First-principles data

gas-phase reaction InMe2(OtBu) → InMe(OtBu) + Me
functional: a collision-limit estimate on PBE0-D3(BJ)
remark: not checked against measurements
log10 of an upper bound on the high-pressure rate constant in s⁻¹ (200 °C): -9.2
log10 of an upper bound on the high-pressure rate constant in s⁻¹ (300 °C): -4.4
log10 of an upper bound on the high-pressure rate constant in s⁻¹ (400 °C): -1.1

gaseous V(iPr)Cl3⁺, triplet, rearranged, cation of: trichloro(isopropyl)vanadium
functional: ωB97X-D3(BJ)
shortest V-Cl distance: 2.123 Å

SiBr<sub>4</sub>(ads) → SiBr<sub>3</sub>(ads) + Br(ads) on Si-terminated Mo<sub>3</sub>Si(110)
functional: harmonic transition-state theory on rev-vdW-DF2
remark: this method missed its lab check on barriers; DFT didn't follow the whole path
log10 of the forward rate constant in s⁻¹ (200 °C): 11.7
log10 of the forward rate constant in s⁻¹ (300 °C): 11.9
log10 of the forward rate constant in s⁻¹ (400 °C): 12.0
log10 of the backward rate constant in s⁻¹ (300 °C, per site at unit coverages): -2.7
log10 of the reaction probability per collision from the gas (300 °C): -0.1

gaseous Zn(SiMe3)2, name: bis(trimethylsilyl)zinc
functional: ωB97M-V without VV10//ωB97X-D3(BJ)
remark: not checked against measurements
mean static electronic polarizability: 25.2 Å³

a-SiCN:H (39 at.% H, Si<sub>36</sub>N<sub>22</sub>C<sub>28</sub>H<sub>54</sub>), reaction Si-N + CH3OH → Si-OCH3 + H-N of one molecule with one Si-N bond, at one 1.77 Å bond picked as typical, with the attacked Si bonded to 1 N and 3 C, and the leaving N to 3 Si at angles of 113° and 119° to the bond
functional: rev-vdW-DF2 on r2SCAN+rVV10 geometries
remark: the same calculation in r2SCAN+rVV10 missed its lab check on reaction energies; the glass is a bond-switching model
reaction energy (from the free gas and the empty glass, negative if favourable): 0.50 eV

Nb vacancy on Al-terminated D022 Al3Nb(110), ideal cut, lowest-energy termination
functional: r2SCAN
remark: this method missed its lab check on pure metals' adatoms; a lower path may exist; may include the magnetism of the slab's underside; uses lower magnetic states in which it wasn't relaxed
migration barrier (along [-110]): 4.46 eV
activation energy of diffusion, formation plus migration (along [-110], stoichiometric crystal at 300 °C): 6.84 eV
migration barrier (across [-110]): 4.46 eV
activation energy of diffusion, formation plus migration (across [-110], stoichiometric crystal at 300 °C): 6.84 eV

m-HfO<sub>2</sub>, Hf-site Au (Au<sub>Hf</sub>), net spin 1 μB at charge -4 and 0 μB at charge -5
functional: HSE06
remark: it has rearranged away from the named sites; one charge is never the lowest (negative U); an unsure charge correction
transition level above valence band (-4/-5): 4.23 eV
transition level below conduction band (-4/-5): 1.49 eV

corundum (Al<sub>2</sub>O<sub>3</sub>), O-site P (P<sub>O</sub>), net spin 0 μB at charge +3 and 1 μB at charge +2, in a metastable form at charge +3
functional: DD-r2SCAN
remark: it has rearranged away from the named sites; one charge is never the lowest (negative U); such values missed their lab check
relaxation energy (charge +3, from the geometry of charge +2): 2.72 eV
Huang Rhys factor (charge +3, from the geometry of charge +2): 41
effective phonon energy (charge +3, along the +3/+2 configuration coordinate): 62 meV
relaxation energy (charge +2, from the geometry of charge +3): 2.76 eV
Huang Rhys factor (charge +2, from the geometry of charge +3): 62
effective phonon energy (charge +2, along the +3/+2 configuration coordinate): 40 meV

reaction ScCp2* + AlH(CH3)2Cl* → Sc(CH3)Cp2* + AlH(CH3)Cl* on Al/Sc-terminated Al3Sc(111)
functional: harmonic transition-state theory on RPBE//rev-vdW-DF2
remark: only an estimate, as no saddle converged
log10 of the forward rate constant in s⁻¹ (200 °C, per site at unit coverages): 1.4
log10 of the forward rate constant in s⁻¹ (300 °C, per site at unit coverages): 3.2
log10 of the forward rate constant in s⁻¹ (400 °C, per site at unit coverages): 4.5
log10 of the backward rate constant in s⁻¹ (300 °C, per site at unit coverages): 8.1

interstitial O solute at the asymmetric Σ17 grain boundary in fluorite-phase CoSi<sub>2</sub> with boundary planes (1 -5 5) and (-7 -1 1) and misorientation angle 61.9°, site ranked 3 of 77 from the most stable by a learned potential, 0.99 solute atoms per nm²
functional: LAK + Landauer transport
remark: the same calculation in r2SCAN missed its lab check on pure metals' clean boundaries; may depend on the cell's size; may not be converged
specific resistance added to the clean boundary's: -0.33 fΩ m²
specific resistance: 2.76 fΩ m²
mean electron reflection probability (incident from the (1 -5 5) grain): 68.8 %
mean electron reflection probability (incident from the (-7 -1 1) grain): 68.3 %
Landauer conductance per area: 0.2486 ×10¹⁵ S/m²

decomposition of chemisorbed or physisorbed CH<sub>3</sub>CHCH<sub>2</sub> to surface-bound CH<sub>3</sub>CCH<sub>2</sub> and H on Al/Rh-terminated RhAl(110)
functional: rev-vdW-DF2
remark: not checked against measurements
reaction energy (each species adsorbed separately): 0.39 eV

Ge-doped 4H-SiC (P6₃mc, 1.0×10²¹ cm⁻³, 2.08% of C sites substituted), periodic array of neutral dopants, site beside 4 Si (quasi-cubic), at the undoped r2SCAN lattice, site symmetry 3m, no spin-orbit coupling
functional: HSE06 on r2SCAN geometries
remark: not checked against measurements; another form is close in energy, and other methods may prefer it
shift on doping of the fourth-lowest level into which the conduction band edge splits: 0.213 eV
spectral weight of the fourth-lowest level into which the conduction band edge splits: 12 %

Hf<sub>0.5</sub>Zr<sub>0.5</sub>O<sub>2</sub>, tetragonal, S.G. P42/nmc, 6.25% of cation sites occupied by Ce, clamped to the polar phase's (001) plane at 0% biaxial strain, in its own lowest orientation, one quasi-random Hf15Zr15Ce2O64 cell
functional: PBEsol
remark: the same calculation in r2SCAN+rVV10 missed its lab check
mean static permittivity (at fixed strain): 71.9
static permittivity normal to the film (at fixed strain, with its fourfold axis in the film's plane): 97.4
lowest principal static permittivity (at fixed strain): 20.1
middle principal static permittivity (at fixed strain): 90.7
highest principal static permittivity (at fixed strain): 104.9

gas-phase reaction ZnClBr → ZnBr + Cl
functional: ωB97M(2)//PBE0-D3(BJ)
bond dissociation enthalpy at 298 K: 425.9 kJ/mol

gaseous Sc(NH2)3, name: triamidoscandium
functional: ωB97M-V//ωB97X-D3(BJ)
change in the cation's energy on relaxing from the neutral's geometry: -0.67 eV

aqueous conversion of [In(NH3)2(H2O)4]³⁺ (octahedral, singlet) to [In(NH3)2(H2O)5]³⁺ (pentagonal bipyramidal, singlet), balanced by liquid water
functional: PBE0-D3(BJ)/SMD//B3LYP-D4 with no outer waters
remark: not checked against measurements
standard Gibbs energy change at 25 °C: 15.2 kJ/mol

clean (110) surface of molybdenum, reaction MoO2Cl2 → MoOCl2* + O* at a full inhibitor layer of butylamine (bound by BuNH2 → C4H10N* + ½ H2; 5.9 per nm²), less one molecule per cell,, 1.54 nm² cell
functional: r2SCAN+rVV10
remark: not checked against measurements; the top may be a constrained point on the way into the layer
transition-state energy (relative to the separated reactants): -0.83 eV
shift of the transition-state energy by the inhibitor (inhibited less uninhibited surface, each at its best site): 4.33 eV

amorphous gallium-zinc oxide (1:5 Ga:Zn), Zn atom (neighbours O at 1.91, 1.94, 1.96 and 2.04 Å; nearest metal Zn at 3.13 Å; 2.82 Å from the defect) at an O vacancy holding two H (charge +1; as two H on metals; the missing O was bonded to 2 Ga and 1 Zn; nearest metals Ga at 1.7 Å, Zn at 1.8 Å, Ga at 2.9 Å, Zn at 3.5 Å and Zn at 3.5 Å)
functional: HSE06 on r2SCAN geometries
remark: a learned potential made the glass; the isotropic part lacks core polarization; this form is never the stable one in HSE06
isotropic ⁶⁷Zn hyperfine coupling: -5.1 MHz
principal ⁶⁷Zn hyperfine value (smallest in size): -5.0 MHz
principal ⁶⁷Zn hyperfine value (middle in size): -5.0 MHz
principal ⁶⁷Zn hyperfine value (largest in size): -5.2 MHz

HfSiO4 [I41/amd], interstitial H, in its lowest form at each charge
functional: HSE06
remark: not checked against measurements
relaxation volume (charge -1, Fermi level at the valence band top): 2.8 Å³
relaxation volume (charge -1, Fermi level at the conduction band bottom): -1.1 Å³
slope of the formation energy with tensile biaxial strain in the (001) plane (charge -1, Fermi level at the valence band top): 20 meV/%
slope of the formation energy with tensile strain under uniaxial stress along [100] (charge -1, Fermi level at the valence band top, minimum over orientations): -13 meV/%
slope of the formation energy with tensile strain under uniaxial stress along [100] (charge -1, Fermi level at the valence band top, maximum over orientations): 33 meV/%

aqueous-phase acidic hydrolysis of the silicon–nitrogen bond by H<sub>3</sub>O⁺ in silicon nitride modeled as the Si(NH<sub>2</sub>)F<sub>2</sub>-N(SiH<sub>3</sub>)<sub>2</sub> cluster, 3 further explicit waters, etchant at 1 mol/L, associative path
functional: LC-ωPBE-D3(BJ)/SMD//B3LYP-D4
remark: this method missed its lab check; in ωB97M-V/SMD it lies below a neighboring minimum, so is no barrier from that side
Gibbs energy of the second transition state relative to the separated reactants (H transfer, 25 °C): -5.9 kJ/mol

H_i in a-In-Zn-O (In:Zn = 1:5), 150-atom sample no. 6, Fermi level at the conduction band minimum, against ½H2
functional: HSE06 (relaxed in HSE06)
remark: a learned potential made the glass; the activation energy is too high, to judge by measurements; the highest saddle's energy is only estimated
lowest formation energy plus long-range migration barrier (charge +1): 0.02 eV

Au [Fm-3m, no. 225], substitutional In impurity (In<sub>Au</sub>)
functional: r2SCAN
relaxation volume (216-site supercell): 3.1 Å³
distance from the defect atom to the nearest Au atom: 2.93 Å
Bader charge of the In defect atom: 0.98 e

pristine ruthenium (0001) substrate, surface Ru atom (bonded to H and 9 Ru; level with the adsorbate-free surface's top heavy atom; one of 2 alike) beside reacted RuCp2 (split into C10H9Ru (on Ru) and H (on Ru)), coverage 0.99 per nm²
functional: r2SCAN+rVV10
remark: other products may be lower
bond length Ru-H: 1.88 Å
shortest bond length Ru-Ru: 2.57 Å
longest bond length Ru-Ru: 2.75 Å

YPtGe [Pnma, no. 62], r2SCAN structure, axes b < a < c
functional: LAK
product ρλ of resistivity and mean free path (constant mean free path, along a): 21.1 ×10⁻¹⁶ Ω m²
product ρλ of resistivity and mean free path (constant mean free path, along b): 12.0 ×10⁻¹⁶ Ω m²
product ρλ of resistivity and mean free path (constant mean free path, along c): 24.8 ×10⁻¹⁶ Ω m²
product ρλ of resistivity and mean free path (constant mean free path, from the conductivity's mean over directions): 17.5 ×10⁻¹⁶ Ω m²

hydroxylated m-ZrO<sub>2</sub>(-111) with 4.5 × 10¹⁴ bridging OH/cm², reaction O-H* + Hf(NMe2)4 → O-Hf(NMe2)3* + HNMe2 (Hf(NMe2)4 = tetrakis(dimethylamido)hafnium) at a full inhibitor layer of trimethoxy(propyl)silane (bound by Si(nPr)(OMe)3 + H* → SiC5H13O2* + CH4O; 2.3 per nm²), less one molecule per cell,, 1.33 nm² cell
functional: ωB97M-V//r2SCAN+rVV10
remark: not checked against measurements
transition-state energy (relative to the separated reactants): -2.47 eV
activation barrier (from the adsorbed state): 0.35 eV
shift of the transition-state energy by the inhibitor (inhibited less uninhibited surface, each at its best site): 0.17 eV
reaction energy (from the separated reactants to the adsorbed products): -3.35 eV
reaction energy (from the separated reactants to the separated products): -3.29 eV

polar o-phase of Hf<sub>0.5</sub>Zr<sub>0.5</sub>O<sub>2</sub> (Pca2₁), (101) film at +2% biaxial strain, one quasi-random Hf16Zr16O64 cell
functional: PBEsol
remark: not checked against measurements
mean static permittivity (at fixed strain): 26.9
static permittivity normal to the film (at fixed strain): 24.0
mean optical permittivity: 5.33
static permittivity along the long axis a (at fixed strain): 22.2
static permittivity along b (at fixed strain): 30.9
static permittivity along the polar axis c (at fixed strain): 27.6

La,Ce-codoped t-HfO<sub>2</sub> (P42/nmc) with 12.5% La and 6.25% Ce on the cation sublattice and 3.12% of O sites vacant for charge compensation, stress-free, one quasi-random Hf26La4Ce2O62 cell
functional: HSE06
remark: not checked against measurements; the tetragonal cell is distorted, and is tetragonal only on average
shortest edge of the pseudocubic cell: 5.142 Å
middle edge of the pseudocubic cell: 5.187 Å
longest edge of the pseudocubic cell: 5.281 Å

wurtzite GaN doped with 8.33% Gd on the cation sites, (0001) film at +1% biaxial strain, one quasi-random Ga44Gd4N48 cell, uniform polarization reversal through the layered hexagonal structure
functional: PBEsol
remark: the same calculation in r2SCAN+rVV10 missed its lab check; real films switch at far lower fields
intrinsic coercive field from the path's steepest slope (forward): 36.3 MV/cm
intrinsic coercive field from the path's steepest slope (backward): 36.3 MV/cm

S vacancy filled by NH<sub>2</sub> in a freestanding 2H-MoS<sub>2</sub> monolayer
functional: HSE06
remark: such sites, shapes and spins missed their lab check
net spin moment (charge +1): 0.0 μB
net spin moment (charge 0): 1 μB
net spin moment (charge -1): 0.0 μB

isolated neutral Ru–Cd atom pair, lowest electronic state found, head-on collision, by centre-of-mass energy
functional: scalar-relativistic PBE0
remark: not checked against measurements
distance of closest approach (at 1000 eV): 0.700 Å
distance of closest approach (at 3000 eV): 0.502 Å

an adlayer of CH3O on Si-terminated C54-TiSi2(111), 1.36 nm² cell
functional: r2SCAN+rVV10//rev-vdW-DF2
remark: not checked against measurements; the surface itself rearranges; at best metastable in rev-vdW-DF2; may be far too high, as forms that rebuild the surface were set aside
mean formation energy per adsorbate (12.5 per nm², against CH4(g), H2O(g) and H2(g)): 0.60 eV
mean formation energy per adsorbate (13.2 per nm², against CH4(g), H2O(g) and H2(g)): 0.80 eV

intermediate species in Ga–O bond rupture via HF attack on GaF<sub>2</sub>(H<sub>2</sub>O)-OGa(OH)<sub>2</sub>(H<sub>2</sub>O) (a molecular model of Ga<sub>2</sub>O<sub>3</sub>) in aqueous medium, 3 further explicit waters, etchant at 1 mol/L, a path on which the metal first binds the new group; at this point: with the bond whole and a new group other than water on the metal
functional: B3LYP-D4/C-PCM
Ga-O distance (bond to the leaving group): 1.936 Å